Computed values

## tetragonal ordered Sr0.5Ba0.5RuO3 (space group P4/mmm)
PBE results
remark: doubtful
electronic density of states near the Fermi level (within about 0.2 eV): 0.475 states/eV per atom
largest single-site spin moment (m_max): 1.178 μB

## trigonal ordered Si0.5Ge0.25Sn0.25 (space group P3m1)
LDA results
electronic density of states near the Fermi level (within about 0.2 eV): 0.187 states/eV per atom